Calculated properties

* HoICl2 (C2/m): r²SCAN+D4 sliding energy barrier 2.02 meV/Å^2, energy barrier for interlayer sliding at the more resistant gap if two exist 2.02 meV/Å^2
* InGeSe (R-3m): r²SCAN+rVV10 sliding energy barrier 1.58 meV/Å^2, energy barrier for interlayer sliding at the more resistant gap if two exist 1.58 meV/Å^2